Calculated properties

Pb4SiC3 (P-6m2) by r²SCAN+rVV10 → average volume per atom 22.9 A^3/atom
TaNbWMo (#129) by PET-MAD-S 1.6 (machine-learned potential) → average volume per atom 16.9 A^3/atom
BeCu3Te4 (#215) by N12 → average volume per atom 23.8 A^3/atom
AuAg2 (Immm) by MS-PBEl → average volume per atom 17.1 A^3/atom
Sc3Hf2NbIr6 (#65) by GGA-PBEsol → average volume per atom 16.4 A^3/atom
CsTlTaCl6 (#156), -3% biaxial strain in the (0001) plane by r²SCAN-L → average volume per atom 27.2 A^3/atom
In4AlP4Sb (Imm2), at 4 GPa by r²SCAN → average volume per atom 24.8 A^3/atom
Hf5Ge3 (#193), at 4 GPa by GGA-PBEsol → average volume per atom 18.0 A^3/atom
Ag3PtCu2Al10 (Amm2) by r²SCAN → average volume per atom 15.3 A^3/atom
PtCoO2 (R-3m), -1.5% uniaxial strain along [0001] by r²SCAN → average volume per atom 10.2 A^3/atom
SmMgPO (#166) by MACE-MPA-0 (machine-learned potential) → average volume per atom 18.4 A^3/atom
BAl6As6Sb (#160) by r²SCAN → average volume per atom 22.5 A^3/atom
Mo5Ni2 (#12) by GGA-PBEsol → average volume per atom 14.1 A^3/atom
Sn4Se5S3 (Pm) by r²SCAN+rVV10 → average volume per atom 25.3 A^3/atom
SnV2S5Te (#156) by r²SCAN+D3(BJ) → average volume per atom 20.3 A^3/atom
TaAgCu (#129), -1.5% uniaxial strain along [100] by r²SCAN → average volume per atom 15.7 A^3/atom
Na3TeF (#221), +1.5% biaxial strain in the (001) plane by DFT-LDA → average volume per atom 19.6 A^3/atom
sodium bismuth sulfide (NaBiS2) (#141), +0.5% uniaxial strain along [110] by MACE-MPA-0 (machine-learned potential) → average volume per atom 24.1 A^3/atom
GeZr6C6Sn (#160) by GGA-PBEsol → average volume per atom 17.2 A^3/atom
C10H24P2O4 (#12), +2% uniaxial strain along [001] by r²SCAN+D3(BJ) → average volume per atom 9.3 A^3/atom
Co2Pt5Ni3 (#12), -0.8% biaxial strain in the (001) plane by EAM (force field) → average volume per atom 12.6 A^3/atom
MoRuCo (#38) by r²SCAN → average volume per atom 13.0 A^3/atom
Ti3CoS6 (#148) by GFN1-xTB (tight binding) (remark: doubtful: it relaxed to a cell whose proportions differ from the given one's by over 8%) → average volume per atom 16.1 A^3/atom
Nd5Co2In4 (#55) by GGA-PBE → average volume per atom 25.5 A^3/atom
Ti6CoPd (#200) by DFT-LDA → average volume per atom 14.5 A^3/atom
Fe3Ni (#10) by SevenNet-l3i5 (machine-learned potential) → average volume per atom 11.5 A^3/atom
MgCdNi4Ga2 (#65) by vdW-DF2 → average volume per atom 14.6 A^3/atom
MoMnCu6 (P-6m2) by HSE (remark: not the ground state) → average volume per atom 13.1 A^3/atom
Ag2PbSiSe2Te2 (C2) by HSE → average volume per atom 28.9 A^3/atom
YScIn2N4 (R3m), +3% biaxial strain in the (0001) plane by GGA-PBEsol → average volume per atom 13.2 A^3/atom
AsTe (#225), +1% uniaxial strain along [001] by r²SCAN+D3(BJ) → average volume per atom 25.4 A^3/atom
Ta3ReS6Se2 (#44), +1.5% biaxial strain in the (010) plane by rVV10 → average volume per atom 20.6 A^3/atom